Simulation summary

According to r2SCAN meta-GGA, trigonal Be₃Zn₃Se₅Te (P3m1) has a hole conductivity effective mass (directional harmonic mean) of 0.386 m₀. At the r²SCAN+D3(BJ) level, orthorhombic YLaO₂BrI (Imm2) shows a hole conductivity effective mass (directional harmonic mean) of 0.866 m₀, a highest zone-center phonon frequency of the computed cell of 571.0 cm^-1 and an enthalpy of mixing ΔH_mix from the P4mm end members Y₂O₂BrI and La₂O₂BrI of 13.34 meV/atom. According to TASK, trigonal AlPbCsCl₆ (P312) (remark: doubtful) has a hole conductivity effective mass (directional harmonic mean) of 6.937 m₀. At the MS2 level, trigonal Pb₂MgSSe₂ (P3̄m1) shows a hole conductivity effective mass (directional harmonic mean) of 0.203 m₀. According to DFT (PBEsol), rhombohedral AgSr₂NaCl₆ (R3) (remark: doubtful) has a hole conductivity effective mass (directional harmonic mean) of 4.831 m₀. At the HLE16 level, Rb2PdF2IBr (Pm) (remark: doubtful) shows a hole conductivity effective mass (directional harmonic mean) of 1.915 m₀. At the r²SCAN+D3(BJ)-ATM level, cubic Ca₈N₄Se (F4̄3m) (remark: doubtful) shows a hole conductivity effective mass (directional harmonic mean) of 1.221 m₀. At the r2SCAN meta-GGA level, ZnSnCl6 (R-3) (remark: doubtful) shows a hole conductivity effective mass (directional harmonic mean) of 1.119 m₀. At the r2SCAN meta-GGA level, tetragonal PbLi₂GeSe₄ (I4̄2m) shows a hole conductivity effective mass (directional harmonic mean) of 0.580 m₀. According to r2SCAN meta-GGA, monoclinic AgCu₂C₃N₃S₃ (Cm) has a hole conductivity effective mass (directional harmonic mean) of 0.753 m₀, a highest zone-center phonon frequency of the computed cell of 2202 cm^-1 and an enthalpy of mixing ΔH_mix from the R3m end members CuCNS and AgCNS of 2.604 meV/atom. At the HSE06 hybrid DFT level, monoclinic Cd₂Ge₂As₃P (C2) shows a hole conductivity effective mass (directional harmonic mean) of 0.110 m₀ and an enthalpy of mixing ΔH_mix from the I4̄2d end members CdGeP₂ and CdGeAs₂ of 2.883 meV/atom. At the DFT-LDA level, monoclinic Te₅Se₃O₁₆ (Pm) shows a hole conductivity effective mass (directional harmonic mean) of 1.204 m₀. At the r²SCAN+D3(BJ) level, orthorhombic Zr₂Mg₂SrO₇ (Imm2) shows a hole conductivity effective mass (directional harmonic mean) of 1.638 m₀. At the DFT-LDA level, monoclinic In₃AsS₂Se₄ (Cm) (remark: doubtful: the gap is so narrow that the bands may be inverted) shows a hole conductivity effective mass (directional harmonic mean) of 0.526 m₀. According to r²SCAN+rVV10, triclinic Ga₂Si₄O₁₁ (P1̄) (remark: doubtful) has a hole conductivity effective mass (directional harmonic mean) of 5.712 m₀. At the r²SCAN+D3(BJ) level, rhombohedral Ge₃SeS₅ (R3) shows a hole conductivity effective mass (directional harmonic mean) of 0.483 m₀. At the optB88-vdW level, SrZrSi2O7 (C2) shows a hole conductivity effective mass (directional harmonic mean) of 2.748 m₀. According to r2SCAN meta-GGA, hexagonal RbBrF₂ (P6₃/mmc) has a hole conductivity effective mass (directional harmonic mean) of 2.865 m₀. At the r2SCAN meta-GGA level, trigonal SnPb₅S₄Se₂ (P3̄m1) (remark: doubtful) shows a hole conductivity effective mass (directional harmonic mean) of 0.126 m₀. At the optB88-vdW level, orthorhombic W₂MoN₆ (C222) shows a hole conductivity effective mass (directional harmonic mean) of 0.735 m₀ and an enthalpy of mixing ΔH_mix from the P6422 end members WN₂ and MoN₂ of 2.582 meV/atom. According to r2SCAN meta-GGA, BaBi2S2O4 (C2) has a hole conductivity effective mass (directional harmonic mean) of 2.016 m₀ and an enthalpy of mixing ΔH_mix from the P3̄1m end members BaBi₂O₆ and BaBi₂S₆ of -4.609 meV/atom. According to r2SCAN meta-GGA, Mg2HgZnS4 (P3m1) has a hole conductivity effective mass (directional harmonic mean) of 0.507 m₀. At the HSEsol level, orthorhombic Ti₄CdZnO₁₀ (Amm2) shows a hole conductivity effective mass (directional harmonic mean) of 1.659 m₀, a highest zone-center phonon frequency of the computed cell of 1013 cm^-1 and an enthalpy of mixing ΔH_mix from the Cmcm end members ZnTi₂O₅ and CdTi₂O₅ of 8.375 meV/atom. At the r2SCAN meta-GGA level, rhombohedral InYTe₂ (R3̄m) (remark: doubtful: the gap is so narrow that the bands may be inverted) shows a hole conductivity effective mass (directional harmonic mean) of 0.160 m₀.